DFT results

| crystal | space group | method | remark | result |
|---|---|---|---|---|
| tetragonal Co2P | I4/mmm, No. 139 | r2SCAN+rVV10 | doubtful | mean density of states in a window of roughly ±0.4 eV centred on E_F 0.541 states/eV per atom |
| hexagonal Mo2S8TaTi | P-6m2, No. 187 | GFN1-xTB (tight binding) | doubtful: it relaxed to a cell whose proportions differ from the given one's by over 8% | mean density of states in a window of roughly ±0.4 eV centred on E_F 0.458 states/eV per atom; G_H 20.05 GPa; Hill Young's modulus E_H 53.68 GPa; C11 143.8 GPa; C12 48.75 GPa; C13 14.17 GPa |